Simulation summary

gas-phase dissociation YCl2(NHMe) → YCl(NHMe) + Cl; B2GP-PLYP-D3(BJ)//ωB97X-D3(BJ) (remark: not checked against measurements); 0 K bond dissociation energy 5.35 eV
Si(100)-(2×1) with the dangling bond of every dimer atom saturated by one H, surface Si atom (bonded to H and 2 Si, and to N of the adsorbate; 0.1 Å above the adsorbate-free surface's top heavy atom) beside reacted Sn(NMe2)4 (split into C6H18N3Sn (on Si) and C2H6N (on Si)), adsorbed at a surface density of 0.85 × 10¹⁴ per cm²; HSE06 ΔSCF on r²SCAN+rVV10 geometries (remark: its lab check passed, but had no case like this; other products may be lower); Si 2p3/2 XPS binding energy referred to the vacuum level of the surface before adsorption and calibrated to a single measured peak 104.50 eV; Si 2p3/2 binding energy shift relative to the substrate peak 0.59 eV
hydrolytic Si–N scission by liquid H2O in a SiH(OH)2-NHSiH3 cluster representing silicon nitride, in neat water with 3 additional explicit waters, direct route without adduct formation; ωB97M-V/SMD//B3LYP-D4 (remark: this method missed its lab check); complexation free energy at 25 °C (reactant complex minus separated reactants) 14.0 kJ mol⁻¹; G_rel of the TS (Si–O formation + Si–N scission + 3 H transfers, 25 °C, zero at isolated reactants) 82.6 kJ mol⁻¹; free energy of the product complex with respect to the isolated reactants at 25 °C -16.6 kJ mol⁻¹
a-HfO2 with 6.7 F/nm², reaction Hf* + 4 F* + 2 HNMe2(g) → Hf vacancy + HfF2(NMe2)2(g) + 2 HF(g) at a top Hf atom (originally bonded to 5 F and 1 O), cell area 1.19 nm²; HSE06-D3(BJ)//r²SCAN+rVV10 (remark: r2SCAN+rVV10 missed its lab check on which materials etch; one patch of a glass that a learned potential made; the surface is metastable, as it has a lower form); overall reaction energy per atom removed 6.12 eV
hydroxylated α-Al2O3(0001), with 15.3 bridging OH per nm², surface O atom (bonded to 2 Al, and to Ti of the adsorbate; accepting an H bond from O; level with the adsorbate-free surface's top heavy atom) beside the adsorbed product of the step O-H* + TiCl4 → O-TiCl3* + HCl, coverage 0.73 per nm²; r²SCAN+rVV10 (remark: the product may have lower forms); smallest bond length d(O–Al) 1.86 angstrom; O-Al bond length (max) 1.99 angstrom; distance from surface O to the bonded Ti atom of the adsorbate 1.82 angstrom; H···A hydrogen-bond length (accepted from O) 2.27 angstrom
zinc-blende gallium monoarsenide (space group F-43m), hydrogen–oxygen defect pair (H_i–O_As), lowest-energy configuration for each charge state; HSE06; minimum principal component of the elastic dipole tensor for q = 0 (positive = expansive) -12.0 eV; intermediate principal elastic dipole component, charge 0 (sign convention: positive = expansive) -12.0 eV; largest principal value of the elastic dipole tensor in charge state 0 (positive for lattice expansion) 6.6 eV
surface reaction CCHCHCHC(ads) + O(ads) → CCHCHCC(ads) + OH(ads) on Ru(10-15); harmonic transition-state theory on r²SCAN+rVV10//rev-vdW-DF2 (remark: the same calculation in rev-vdW-DF2 missed its lab check on barriers); log10 of the forward rate constant in site⁻¹ s⁻¹ at 200 °C and unit coverages -5.9; log10 of the forward rate constant in site⁻¹ s⁻¹ at 300 °C and unit coverages -2.5; log10 of the forward rate constant in site⁻¹ s⁻¹ at 400 °C and unit coverages -0.2; log₁₀(k_−1/s⁻¹), reverse step, per site with θ = 1 for each reacting adsorbate, T = 300 °C 1.7
thermal atomic layer deposition of RhSi from Rh(CH2CHCH2)3 and then SiH2Cl2 on the silicon-terminated RhSi(011) surface (MnP structure, b < a < c), doses: 10 Pa for 2 s then 100 Pa for 10 s, with 5 s purges; a mean-field microkinetic model on optB88-vdW//rev-vdW-DF2 (worse than guessing on published processes) (remark: this model missed its lab check; growth from the precursor alone may be false; the precursor already loosens a ligand as it lands; the model has no sink for the precursor's carbon, so any that stays limits growth; some by-products' volatility is assumed; unlimited, CVD-like growth from an endless supply of gas, with solid C favoured); net Rh growth per cycle at 400 °C 5.6 atoms/nm²; net Si growth per cycle at 400 °C 5.7 atoms/nm²
clean β-Si3N4(0001) surface, surface Si atom (bonded to 3 N, and to C of the adsorbate; 0.2 Å below the adsorbate-free surface's top heavy atom; one of 2 alike) beside reacted AlMe2Cl (split into Al (on N), 2 × CH3 (on Si) and Cl (on Si)), adsorbed at a surface density of 0.67 × 10¹⁴ per cm²; HSE06 ΔSCF on r²SCAN+rVV10 geometries (remark: its lab check passed, but had no case like this; the surface is metastable, as it has a lower form; other products may be lower); Si 2p3/2 XPS binding energy referred to the vacuum level of the surface before adsorption and calibrated to a single measured peak 106.97 eV; Si 2p3/2 binding energy shift relative to the substrate peak 0.16 eV
an O vacancy with 2 N in place of 2 O beside it near the interface of amorphous SiO2 on amorphous InGaZnO4 (model 2), 6.6 Å into the amorphous InGaZnO4 from interface 1; r2SCAN (remark: one site in one model; the glass itself may hold the carrier; the defect moves or rebonds away from this site; includes a wider rearrangement of the stack; an unsure charge correction; the same calculation in HSE06 missed its lab check); thermodynamic charge-state transition energy (+4/+3) measured from the valence band top of amorphous InGaZnO4 1.21 eV; thermodynamic charge-state transition energy (+4/+2) measured from the valence band top of amorphous InGaZnO4 1.16 eV
SnO2 (P42/mnm) heavily doped with Hf to 1.7×10²¹ cm⁻³ (6.25% substitution of Sn), regularly spaced neutral dopants, constrained to the pristine r2SCAN cell, no SO coupling; LAK on r²SCAN geometries (remark: not checked against measurements); valence-band shift ΔEv relative to the undoped crystal, aligned at the host cores 0.002 eV; band-unfolding weight of the VBM state 100 %; Hf contribution to the valence band maximum 0.0 %; dopant-induced CB edge shift (host-core reference) 0.227 eV; Bloch character retained by the conduction band edge 95 %; fraction of the conduction band edge state on hafnium 1.2 %
amorphous Ga-Zn oxide (Ga:Zn = 1:2), Ga atom (neighbours O at 1.82, 1.84, 1.88 and 1.88 Å; nearest metal Ga at 2.83 Å; 4.14 Å from the defect) at an O vacancy (charge +1; the missing O was bonded to 1 Ga and 2 Zn; nearest metals Ga at 1.8 Å, Zn at 2.1 Å, Zn at 2.3 Å, Zn at 3.2 Å and Ga at 3.4 Å); LAK on r²SCAN geometries (remark: not checked against measurements; a learned potential made the glass; it may ionize in a larger cell; the isotropic part lacks core polarization; this form is never the stable one in HSE06); ⁶⁹Ga isotropic hyperfine coupling constant 93.0 MHz; gallium-69 principal hyperfine value of least magnitude 90.0 MHz; intermediate-magnitude principal value of the ⁶⁹Ga hyperfine tensor 91.0 MHz; ⁶⁹Ga HFC tensor principal value of greatest magnitude 98.0 MHz
gas-phase reaction [BBr3]2 → 2 BBr3; ωB97M-V//PBE0-D3(BJ) (remark: not checked against measurements; the dimer is a loose pair); heat of dissociation at 298 K 10.4 kJ mol⁻¹; G(products) − G(reactants) at 298 K and 1 bar -31 kJ mol⁻¹; G(products) − G(reactants) at 500 K and 1 bar -64 kJ mol⁻¹; G(products) − G(reactants) at 700 K and 1 bar -98 kJ mol⁻¹
Ru 5-mer on monolayer hexagonal BN, most stable structure located, not reacted with the substrate; r²SCAN+rVV10 (remark: this method missed its lab check); Eb/n relative to isolated adatoms (positive = attractive) 2.43 eV; E_detach (one atom to an isolated adatom) 3.80 eV; formation energy per atom relative to the bulk metal 3.35 eV; per-atom atomization energy of the supported cluster, to free atoms and the bare surface 3.32 eV; dissociation energy into adsorbed 3-atom and 2-atom clusters 4.71 eV
monoclinic Os4Al13 intermetallic (space group C2/m), r2SCAN-relaxed structure, b < c < a; r²SCAN+SOC + Boltzmann transport with a constant mean free path (remark: the same calculation in r2SCAN missed its lab check; so anisotropic that a polycrystal's value can lie far from the mean); orientationally averaged weak-field ordinary Hall coefficient at 295 K 6.63 ×10⁻¹⁰ m³/C
a shorted capacitor of wurtzite Al0.75Y0.25N (0001) between Nb-ended NbN(111) electrodes, 8 cation planes thick, ordered alloy with zigzag chains of the rarer cation, rock-salt NbN strained to fit the film, abrupt single-domain model; r²SCAN+rVV10 (remark: not checked against measurements); lower principal epitaxial strain of the electrode on the film (tensile positive) 3.3 %; higher principal epitaxial strain of the electrode on the film (tensile positive) 7.4 %